First-principles data

| formula | symmetry | system | functional | calculated VBM–CBM gap [eV] |
|---|---|---|---|---|
| BaAl2S4 | - | (100) thin film, film thickness ~8 Å, plane indexed on the ordered lattice, Se replacing the outermost S atoms | HISS | 4.60 |
| Ru2CoNiGe4 | Cm | - | vdW-DF-cx | 0.00 |